DFT results

Ca2As (space group Fm-3m) by r²SCAN+rVV10 => average Bader volume per Ca atom 16.5 Å^3, average Bader volume per As atom 50.8 Å^3
C₁₄H₂₀Br₃IN₂ (space group C2/c, No. 15) by r²SCAN+rVV10 => average Bader volume per C atom 10.3 Å^3, average Bader volume per H atom 6.2 Å^3, average Bader volume per N atom 13.8 Å^3, average Bader volume per I atom 46.4 Å^3, average Bader volume per Br atom 40.4 Å^3
YCoNiP₂ (space group I4̄m2, No. 119) by r2SCAN => average Bader volume per Y atom 13.7 Å^3, average Bader volume per Co atom 11.4 Å^3, average Bader volume per Ni atom 11.4 Å^3, average Bader volume per P atom 16.4 Å^3
Sc₆RuAs₂ (space group P6̄2m, No. 189) by r2SCAN => average Bader volume per Sc atom 13.1 Å^3, average Bader volume per Ru atom 38.4 Å^3, average Bader volume per As atom 32.2 Å^3